When an isolated ZnO(10-10) slab of 6 cation planes built from the P6_3mc wurtzite phase (lattice relaxed parallel to the surface, original as-cut areas, both faces bare) is calculated with r²SCAN+rVV10 (remark: not checked against measurements), the cation sublattice layer spacing L1–L2 (L1 at the surface, both faces averaged) is 2.668 Å, the cation sublattice layer spacing L2–L3 (L1 at the surface, both faces averaged) is 2.748 Å and the cation sublattice layer spacing L3–L4 (L1 at the surface, both faces averaged) is 2.758 Å.

When loss of one H atom from adsorbed CH4 to the surface, forming CH3* and H*, on Si-terminated TiSi2 (C54) (111) is calculated with harmonic transition-state theory on RPBE//rev-vdW-DF2, the log10 of the rate constant of the forward reaction in s⁻¹ at 200 °C is -7.3, the log10 of the rate constant of the forward reaction in s⁻¹ at 300 °C is -4.4, the log10 of the rate constant of the forward reaction in s⁻¹ at 400 °C is -2.4, the log10 kb (s⁻¹ per site, unit coverages) at 300 °C is 2.1 and the log10 of the reaction probability per incident gas molecule at 300 °C is -17.5.

We ran PBEsol ΔSCF on r²SCAN+rVV10 geometries on a C atom (in C6H15O3Si; bonded to 3 H and C; one of 3 alike) of the adsorbed product of the step O-H* + Si(OEt)4 → O-Si(OEt)3* + EtOH on a-SiO2 functionalized with OH at 4.1 groups/nm² (θ = 0.69 nm⁻²) (remark: not checked against measurements; one small patch, and a learned potential made the glass; the surface is metastable, as it has a lower form; the product may have lower forms) and found that its core-level C 1s binding-energy shift (relative to C bonded to 3 H and C in gaseous Si(OEt)4) is -0.17 eV.

When the nitrogen–tin neutral-atom pair in isolation (Φ = V/VC, with VC the bare-nucleus Coulomb repulsion, lowest electronic state found) is calculated with scalar-relativistic r²SCAN (remark: not checked against measurements), the φ(r = 1 Å) is 0.0115, the φ(r = 1.1 Å) is 0.00774, the φ(r = 1.2 Å) is 0.00492, the φ(r = 1.3 Å) is 0.00284, the φ(r = 1.4 Å) is 0.00135 and the φ(r = 1.5 Å) is 0.000324.

We ran ωB97M-V//ωB97X-D3(BJ) on the gas-phase dissociation EtPO3H2⁺ → PO(OH)2⁺ + C2H5 (parent molecule: ethylphosphonic acid) (remark: not checked against measurements) and found that its E_diss at 0 K is 1.89 eV.

When the gas-phase reaction AlCl3(thf) → AlCl3 + THF (thf: tetrahydrofuran) is calculated with r²SCAN-D4//PBE0-D3(BJ) (remark: this method missed its lab check), the ΔH_diss(298 K) of the bond is 153.1 kJ/mol.

We ran rev-vdW-DF2 on hafnium substituting for a single nickel atom 3.8 Å beneath the nickel-terminated (100) surface of delta-Ni2Si (lattice parameters b < a < c) (remark: a whole plane shifted sideways, so it may depend on the slab's size) and found that its height of Hf relative to the top atomic plane of the clean surface is -3.39 Å, its Δr(Hf) relative to the lattice site is 0.38 Å, its r(Hf–nearest Si) is 2.57 Å, its r(Hf–nearest Ni) is 2.60 Å, its atoms-in-molecules (AIM) charge of hafnium is 1.35 e and its largest shift in a host atom's position is 0.63 Å.

We ran HSE06 on r²SCAN geometries on an H atom (neighbours Zn at 1.85 Å (which has 4 O); nearest O at 2.18 and 2.38 Å) with the most spin in its sphere at interstitial H (charge 0; as H on metal; nearest metals Zn at 1.9 Å, Zn at 2.8 Å, Zn at 3.0 Å, In at 3.0 Å and In at 3.1 Å) in amorphous In-Zn mixed oxide with a molar In-to-Zn ratio of 5:1 (remark: a learned potential made the glass; this form is never the stable one in HSE06) and found that its ¹H isotropic hyperfine coupling constant is 1155 MHz, its smallest-magnitude principal value of the ¹H hyperfine tensor is 1151 MHz, its A_mid(¹H) (hyperfine principal value of intermediate magnitude) is 1156 MHz and its ¹H hyperfine coupling tensor principal component (largest in magnitude) is 1158 MHz.

When an interstitial metal atom, In, in organosilicate low-k dielectric (SiCOH) with [CH3]/[Si] = 2/3 (charge state q = +1, lowest-energy site per supercell, averaged over supercells) is calculated with r²SCAN (remark: this method missed its lab check; the glass is a bond-switching model), the dNN of In is 2.67 Å.

We ran HSE on a Ni_Hf center in monoclinic HfO2 (remark: a charge may not be stable; this method missed its lab check) and found that its lowest stable charge state q is -3 e.

When HfRh3 intermetallic (Pm-3m) (cell and coordinates from the r²SCAN meta-GGA) is calculated with PBEsol + Boltzmann transport with a constant mean free path (remark: the same calculation in r2SCAN missed its lab check), the ordinary RH at 295 K (low-field limit, negative if electron-like) is 1.36 ×10⁻¹⁰ m³/C.

We ran r²SCAN on slip by 1/2[1-10] on the (111) plane in aluminum arsenide AlAs (F-43m) (shuffle set, 3% compressive strain normal to the slip plane, including work against the constant normal stress) (remark: not checked against measurements) and found that its unstable stacking fault energy γ_usf with relaxation only normal to the slip plane is 1255 mJ/m², its position of the unstable stacking fault as a fraction of the slip vector (normal relaxation only) is 0.5 and its τ_max (relaxed only along the normal) is 10.54 GPa.